Mg3Co4Ge3 (P4/mmm) by r2SCAN -> net spin moment 0.00 μB per atom
Li3FeN2 (I-42d) by r2SCAN -> net spin moment 0.00 μB per atom
Cr2Os2O11 (R-3m) by r2SCAN+U+rVV10 -> net spin moment 0.00 μB per atom
MgAl3SbO8 (R-3m) by r2SCAN -> net spin moment 0.00 μB per atom
Ca3RhBi3 (C2/m) by r2SCAN+rVV10 -> net spin moment 0.00 μB per atom
LiZn2O2F (Cmc21) by r2SCAN -> net spin moment 0.00 μB per atom
MnVSiO4 (Pnma) by r2SCAN+U -> net spin moment 0.00 μB per atom
Sc2GaTiO5 (P21/m) by r2SCAN+U -> net spin moment 0.00 μB per atom
Y5C3P (C2/m) by r2SCAN (remark: the magnetic order is undecided) -> net spin moment 0.11 μB per atom
Pt3RhO5 (P-3m1) by r2SCAN (remark: the magnetic order is undecided) -> net spin moment 0.05 μB per atom
CH2ClF (P21) by rev-vdW-DF2 -> net spin moment 0.00 μB per atom
TlFeO2 (P63mc) by r2SCAN -> net spin moment 0.00 μB per atom